Computed values

compound & symmetry & theory & remark & ΔE_mix vs. P4/mmm LaNb2Ru3 and P4/mmm LaTa2Ru3 [meV per atom] \\
\hline
La2Ta3NbRu6 & I4mm & PET-OMat-S (machine-learned potential) & doubtful: the cell and its end members may not have kept one structure & 0.805 \\